SnSO4 [Pnma, no. 62], hole transport by r²SCAN with spin–orbit coupling → Seebeck coefficient at 300 K (doping 1e+18 per cm³) 638 μV/K, Seebeck coefficient at 300 K (doping 1e+19 per cm³) 440 μV/K, Seebeck coefficient at 300 K (doping 1e+20 per cm³) 246 μV/K, Seebeck coefficient at 300 K (doping 1e+21 per cm³) 85 μV/K
HfBa2Se3S [Immm, no. 71] by HSE → electronic permittivity 6.53, refractive index 2.56, birefringence 0.116, reflectance below the gap 0.191, electronic polarisability 32.1 Å³ per formula unit
AlGaCoO4 [P4_122, no. 91], temperature: 600 K by r²SCAN+U → median free path (heat carriers) 68 nm, median speed (heat carriers) 4.4 km/s, median lifetime (heat carriers) 11 ps
RuLiF6 [R-3, no. 148] by r²SCAN and HSE06 → static dielectric constant 5.9